First-principles data

compound, case, functional, remark, mean length of the stretching bonds [Å]
amorphous SiO2 with 4.1 OH per nm², "band of the O-H stretch of hydrogen-bonded OH bonded to Si (the higher in wavenumber of 2 such; one mode per cell) at the reacting site before the step O-H* + SiMe3(OEt) → O-SiMe2(OEt)* + CH4, 1.5 nm² cell", rev-vdW-DF2, "one small patch, and a learned potential made the glass", 0.985